Computed values

Compound; Symmetry; Case; Method; Remark; Result
monoclinic ZrO2; -; La-Si pair (La_Zr–Si_Zr), charge 0, spin 1/2, about C1 symmetry, nucleus: La with 8 O at 2.22 to 2.94 Å, part of the defect, 4.59 Å from the atom with the most spin; DD-PBE0 on HSE06 geometries; "a lower, rearranged state exists; the isotropic part lacks core polarization"; "isotropic part of the ¹³⁹La hyperfine tensor 21.0 MHz; axial component T of the ¹³⁹La A-tensor (A∥ = a_iso + 2T) 9.67 MHz"
gaseous GaMe3(py); -; name: trimethyl(pyridine)gallium; G0W0@ωB97X-D3(BJ)//ωB97X-D3(BJ); not checked against measurements; "EB of occupied level 20 (numbered from the HOMO, degenerate levels grouped) 25.0 eV; EB of occupied level 21 (numbered from the HOMO, degenerate levels grouped) 26.0 eV; EB of occupied level 22 (numbered from the HOMO, degenerate levels grouped) 30.0 eV"
O interstitial in an amorphous In-Ga mixed oxide (In:Ga = 3:1 by moles of metal); -; -; r²SCAN; "a learned potential made the glass; not checked against measurements; it may sooner change its charge at most sites; a lower hop is often missed"; standard deviation over sites of the lowest single-hop barrier (charge 0, the O-O bond passes to another pair of O) 0.15 eV
the reaction AlH3(N(CH3)3)* → AlH2(N(CH3)3)* + H* on Rh(111) precovered with 2.5 Me-amd per nm²; -; 1.57 nm² cell, Me-amd: N,N'-dimethylacetamidinate; harmonic transition-state theory on rev-vdW-DF2; "this method missed its lab check on clean surfaces' barriers; it may split as it lands; may be too fast, as any rise to the separated fragments isn't counted"; "log₁₀ of the forward rate constant kf (s⁻¹) at 200 °C 12.2; log₁₀ of the forward rate constant kf (s⁻¹) at 300 °C 12.4; log₁₀ of the forward rate constant kf (s⁻¹) at 400 °C 12.4"
fully OH-capped Si(111) (1:1 ratio of OH to top-layer Si); -; etch step (*Si)3Si(OH) + H2O(g) → (*Si)2Si(OH)2 + *SiH (H2O breaking the Si-Si back bond), A_cell = 1.15 nm²; HSE06-D3(BJ)//r2SCAN+rVV10 with a CCSD(T) cluster correction; r2SCAN+rVV10 missed its lab check on barriers; "activation energy from the adsorbed state 2.12 eV; relative TS energy (separated reactants = 0) 1.38 eV; activation energy of the reverse reaction 1.78 eV"
the reaction AlI* → Al* + I* on Al/Co-terminated CoAl(110) precovered with 5.5 P per nm²; -; 0.91 nm² cell; r2SCAN+rVV10//rev-vdW-DF2; "the same calculation in rev-vdW-DF2 missed its lab check on clean surfaces' barriers; the energy of spin polarization is rev-vdW-DF2's; the slab's lower magnetic state isn't used"; reverse activation energy relative to the separately adsorbed products 0.46 eV
Pd2Si; P-62m, #189; He trapped at a vacancy of Pd, energetically preferred site on the palladium sublattice, helium adjacent to 5 Si and 12 Pd; r2SCAN+rVV10 on rescaled r2SCAN geometries; not checked against measurements; "binding energy of interstitial helium to the vacancy excluding ZPE (positive for attraction) 1.53 eV; energy released when the vacancy captures an interstitial He atom (positive if exothermic, with r²SCAN zero-point correction) 1.53 eV"
clean (111) surface of Cu2O; -; C atom (bonded to 3 H and C) of intact adsorbed acetic acid, coverage = 0.81/nm2; r2SCAN ΔSCF on r2SCAN+rVV10 geometries; "not checked against measurements; another termination may be more stable; the surface is metastable, as it has a lower form; includes a rearrangement of the slab; less sure, as electrons probably drifted into a level that the hole pulls down"; "C 1s core-electron binding energy shift (ΔCEBE) relative to C bound to 3 H and C in an isolated AcOH molecule -0.44 eV; C 1s final-state shift vs. C with 3 H and one C as nearest neighbors in AcOH vapor -1.33 eV"
SiH2CH3/TaSi2(10-12) (Si termination, CH3 precoverage 7.9 nm⁻²); -; slab cell with a surface area of 1.53 nm²; r2SCAN+rVV10//rev-vdW-DF2; "the same calculation in rev-vdW-DF2 missed its lab check on clean surfaces; the surface itself rearranges; the layer rearranges into a higher form than its reference, and a lower one may exist; an adsorbed state may be short-lived; the layer has a lower arrangement that the search missed"; "formation energy referenced to gas-phase CH4, SiH4 and H2 0.38 eV; adsorption energy penalty vs. the clean surface (positive = weaker binding) 1.28 eV"
AlN (P63mc) with O on 2.78% of the N sites (1.3×10²¹ cm⁻³); -; periodic array of neutral dopants, at the undoped r2SCAN lattice, no spin-orbit coupling; r²SCAN; not checked against measurements; "energy of the lowest split conduction-band-edge level in the doped crystal relative to the undoped edge -0.278 eV; spectral weight of the lowest sublevel of the split CBM 90 %; doping-induced energy shift of the second level from the bottom of the split CB edge manifold 1.021 eV; spectral weight of the first excited sublevel of the split conduction band minimum (CBM) 9 %"
gallium zinc oxide (amorphous, 1 Ga per 2 Zn); -; "O atom (bonded to 1 Ga and 3 Zn; 3.56 Å from the defect) at interstitial H (charge -1; as a hydroxyl; nearest metals Ga at 2.4 Å, Zn at 2.5 Å, Zn at 2.5 Å, Zn at 2.7 Å and Zn at 2.7 Å)"; r²SCAN; "such values missed their lab check; a learned potential made the glass; metals trap two of the electrons, and in HSE06 such forms are almost never as stable as charge +1; includes a lasting rearrangement of the glass"; "nuclear quadrupole coupling constant C_Q of ¹⁷O 2.27 MHz; electric field gradient asymmetry parameter 0.30"
hexagonal La2O3; P-3m1; Sr on La's site next to a vacancy of O, in its lowest form at each charge; DD-r2SCAN; "the supercell may bias an open shell's anisotropy; not checked against measurements"; "slope of the defect formation energy versus biaxial strain in the (001) plane (tensile positive) for charge state 0 -93 meV/%; dE_f/dε for uniaxial stress ∥ [100] (ε > 0 in tension, q = 0, min. over orientations) -27 meV/%; maximum ∂E_form/∂ε over orientations, uniaxial tension along [100] with lateral relaxation, charge state 0 -13 meV/%"
Lu-substituted polar orthorhombic HfO2 with Lu on 6.25% of cation sites and 1.56% of the O sites vacant to compensate it; -; (111) film with εxx = εyy = +2% in the film plane, one Hf30Lu2O63 SQS supercell, homogeneous reversal, former spacer layers carrying the polarization afterwards and former polar layers acting as spacers; LDA; not checked against measurements; "energy of the switched state relative to the initial state, with the dopant sites unchanged 8.9 meV per formula unit; spontaneous polarization Ps (half the switched charge along c) 46.8 μC/cm²"
Ti2CN; I41/amd, #141; Cd atom occupying a Ti lattice site (Cd_Ti), alloy with an ordered atomic arrangement; RPBE on r2SCAN geometries; not checked against measurements; Cd impurity formation energy, referenced to bulk Cd and bulk Ti 6.51 eV
α-Al2O3; -; Ir atom occupying an Al lattice site (Ir_Al), charge -2, spin 1, about C3 symmetry, nucleus: Al with 6 O at 1.91 to 1.93 Å, 2.7 Å from the atom with the most spin; PBEsol on HSE06 geometries; this charge is never the stable one; "²⁷Al nuclear quadrupole coupling constant (NQCC) 1.54 MHz; N↑ − N↓ in the atom's Voronoi cell -0.003 electrons"
reaction SiH3Cl* → SiH3* + Cl* on Si-terminated NbSi2(10-12) precovered with 7.8 CH3 per nm²; -; slab cell with a surface area of 1.53 nm²; RPBE//rev-vdW-DF2; "the surface itself rearranges; the layer rearranges into a higher form than its reference, and a lower one may exist; the barrier may be too high, as the path starts above the reactants' lowest state; may include a further rebuilding of the surface; the barrier may be too low, as DFT didn't follow the whole path"; reverse activation energy relative to the separately adsorbed products 1.24 eV
tetragonal rutile SnO2; -; Co in an interstitial position (Co_i), in the energetically most favorable arrangement on its migration route; HSE06; "the supercell may bias an open shell's anisotropy; not checked against measurements"; "lowest of the three principal elastic dipole components, charge +3, Fermi level pinned to the VBM (positive = lattice dilation) 3.0 eV; median eigenvalue of Pij for q = +3 and EF = Ev (positive = lattice expansion) 4.3 eV; highest elastic dipole principal value for the defect with charge +3, Fermi level at the top of the valence band (expansion positive) 15.8 eV"
amorphous La2Hf2O7; -; one H2O molecule, at one cell's lowest site, centred 2.28 Å from the nearest atom of the undisturbed glass, closest contact H to O 1.76 Å, at rest; r2SCAN+rVV10; "a learned potential made the glass; bonds of the glass change; for the intact gas, which may also react with the glass; the energy may include a settling of the glass; a lower site may be missing"; "net molecular charge (Bader) -0.06 e; r_max (longest bond in the molecule) 1.002 Å; maximum displacement d_max of any glass atom 0.56 Å; deformation energy of the glass 0.52 eV"
4H-SiC; -; C-Si pair (C_Si–Si_C), 4H polytype, charge +1, spin 1/2, on the hexagonal site of C and the quasi-cubic site of Si, about Cs symmetry, nucleus: Si with 3 C at 1.86 to 1.87 Å and 1 Si at 2.21 Å, 2.21 Å from the atom with the most spin; DD-PBE0 on HSE06 geometries; the isotropic part lacks core polarization; "²⁹Si isotropic hf coupling (Axx + Ayy + Azz)/3 9.30 MHz; axial component b of the ²⁹Si hyperfine tensor (A∥ = a + 2b) 0.49 MHz"
O interstitial near the amorphous HfO2/amorphous InGa3Zn2O8 interface; -; depth 0.7 Å in a-HfO2 from interface 1, 1 O bonds at charge +2, 2 Hf + 2 Zn bonds at charge -2, Fermi level at the a-InGa3Zn2O8 valence-band maximum, referenced to O2 molecules; r²SCAN; "one site in one model; its depth differs with its charge; not checked against measurements"; E^f (q = +1) 0.06 eV
Ruddlesden-Popper Sr5Ti4O13 with 1 K for Sr and 1 Ta for Ti in 2 formula units; -; lowest arrangement found, stress-free, space group C2, the ideal Ruddlesden-Popper cell's axes a ≤ b; r2SCAN+rVV10; "not checked against measurements; includes local shifts around the defects"; "mean Ti polar displacement along the a axis 0.000 Å; mean polar off-centring of titanium along the b axis 0.000 Å; average Ti polar off-centering along c 0.040 Å"
amorphous indium gallium zinc oxide with an atomic ratio of In:Ga:Zn = 1:4:1; -; O atom (bonded to 1 Ga and 2 Zn at 1.83 to 1.97 Å), defect-free quenched configuration #8; r²SCAN; "such values missed their lab check; a learned potential made the glass; the sign means little, as η is near 1"; "nuclear quadrupole coupling constant C_Q of ¹⁷O 5.09 MHz; electric field gradient asymmetry parameter 0.96"
reactant complex of the gas-phase reaction MoH2Cp2 + Si(NH2)(OSiH3)3 → MoH(NHSi(OSiH3)3)Cp2 + H2; -; "singlet; second reactant: a molecular model of an amino group on oxide; surface modeled: silicon oxynitride"; ωB97M-V//ωB97X-D3(BJ); not checked against measurements; H(298 K) − ΣH(free reactants, 298 K) -40.5 kJ/mol
bare (10-10) surface of AlN; -; ordered monolayer of the sulfonic acid C4H10O3S (R-SO3H → RSO3* + H*, R = butyl, H* on a surface anion), 4.32 molecules/nm², 2 per cell; rev-vdW-DF2; not checked against measurements; "monolayer formation energy per molecule from the uncoated substrate and the vapor (negative values favorable) -4.59 eV; reaction energy per unit area relative to the uncoated surface and gas-phase molecules (negative = favorable) -19.8 eV/nm²"
hydroxylated (101) face of α-cristobalite SiO2 with 4.9 OH nm⁻² present as single silanols; -; "band of the Si-O stretch of OH bonded to Si (mixed with the bend of OH bonded to Si; motion of the slab's own bonds; one mode per cell) at the reacting site before the step O-Hf(OMe)3* + H2S → O-Hf(OMe)2(SH)* + MeOH (earlier: Hf(OMe)4 monomer binds at O-H and loses OMe as MeOH), 1.6 nm² per periodic cell"; PBEsol; -; mean bond length ⟨r⟩ of the stretching bonds 1.622 Å
MgZnO2 in space group Pmc2₁ with 3.12% Ce substitution on the Zn sublattice, 6.6×10²⁰ cm⁻³; -; neutral dopants arranged periodically in an ordered alloy, cell fixed to the undoped r2SCAN cell; r²SCAN; not checked against measurements; "average linear lattice strain if the cell were allowed to relax 0.409 %; strain along the a axis on full cell relaxation 0.344 %; lattice strain along b if the cell were freed 0.588 %; Δc/c upon cell relaxation 0.296 %; dopant-induced linear strain normalized to dopant density 6.19 Å^3; calculated lattice-strain component of ΔEg upon doping -0.040 eV"
β-Si3N4; P63/m; P on N's site, 6h N site, charge +1, 1 unpaired electron; PBEsol (partly with r2SCAN force constants) + T-matrix; "not checked against measurements; the defect's scattering is probably a little low; a charged defect's resonance can depend on the cell's size; leaves out scattering by the defect's spin or reorientation; this method makes the pure crystal's conductivity far too high; rough, as an atom is too loosely held to be harmonic"; lowest resonance frequency in phonon scattering from the phase shifts, including broad resonances 2.3 THz
SiH3CH3 adsorbed on Si-terminated C54-TiSi2(111) precovered with 8.8 Si per nm²; -; 1.36 nm² cell; rev-vdW-DF2; -; "length of the C–H bond in the adsorbed state 1.10 Å; length of the C–Si bond in the adsorbed state 1.88 Å; longest Si–H bond in the adsorbed species 1.50 Å"
Si dangling bond (backed by three C) with As in place of the Si near the interface of nitrided SiO2 on the polar faces of 4H-SiC; -; depth 0.7 Å into 4H-SiC measured from interface 1, the (0001) Si face of 4H-SiC facing nitrided SiO2; HSE06; "one site in one model; this method missed its lab check"; thermodynamic charge-state transition energy (+1/0) measured from the valence band top of 4H-SiC 0.19 eV
a single Na adatom on Ta(110); -; -; transition-state theory on r2SCAN+rVV10; "this method missed its lab check on barriers; the prefactor is assumed, and may be tenfold off; only a scale, as the barrier is under 3 kT"; "jump rate per path along the easiest diffusion direction at 25 °C 2.3e+12 s⁻¹; jump rate per path along the easiest diffusion direction at 100 °C 3.6e+12 s⁻¹; jump rate per path along the easiest diffusion direction at 250 °C 6.3e+12 s⁻¹; jump rate per path along the easiest diffusion direction at 400 °C 9.1e+12 s⁻¹"
gaseous W(NH3); -; name: amminetungsten; binary-encounter-Bethe (BEB) theory on G0W0 levels//ωB97X-D3(BJ); not checked against measurements; "σ_max (total electron-impact ionization) 13.2 Å²; position of the maximum in the electron ionisation cross-section 50 eV"
wurtzite GaN; P63mc; Cd on Ga's site next to Mn on Ga's site, charge 0, spin 3/2, about Cs symmetry, nucleus: Ga with 4 N at 1.89 to 2.01 Å, 3.24 Å from the atom with the most spin, mean of 2 alike; PBEsol on HSE06 geometries; -; "⁶⁹Ga quadrupolar coupling constant CQ 16.6 MHz; N↑ − N↓ in the atom's Voronoi cell 0.013 electrons"